| crystal | case | theory | remark | result |
|---|---|---|---|---|
| amorphous SiO2 slab terminated by 4.1 F per nm² | reaction SiMe3(NMe2) → SiMe3* + NMe2* (opening one of the surface's Si-O bonds; SiMe3(NMe2) = (dimethylamino)trimethylsilane), 1.45 nm² periodic slab, gas held at 10 Pa | transition-state theory on rev-vdW-DF2//r2SCAN+rVV10 | this method missed its lab check on sticking probabilities; an unconfirmed saddle; one patch of a glass that a learned potential made; the slab has a lower form; with estimated vibrations | kB T² d ln k/dT for the reaction from the adsorbed state at 250 °C 1.06 eV; log10 of the first-order rate constant for reaction of the adsorbed species, in s⁻¹, at 250 °C 0.2; decadic logarithm of the reverse reaction rate constant, k in s⁻¹, at 250 °C -3.6; log10 of the reactive sticking coefficient at 250 °C -13.2 |
| low-density a-InGaZnO4 model with ρ = 5.24 g·cm⁻³ | Ga atom (neighbours O at 1.89, 1.92 and 2.02 Å; H at 1.53 Å; nearest metal In at 3.04 Å; 1.53 Å from the defect) at interstitial H (charge -1; as H on metal; nearest metals Ga at 1.5 Å, Ga at 2.8 Å, Zn at 3.0 Å, Ga at 3.1 Å and Zn at 3.7 Å) | r2SCAN ΔSCF | not checked against measurements; a learned potential made the glass; usually not the lowest form at this charge; without the cell's charged background, about 0.2 eV higher per unit of positive charge | ΔEB(Ga 2p) with respect to the pristine-film Ga average 0.16 eV |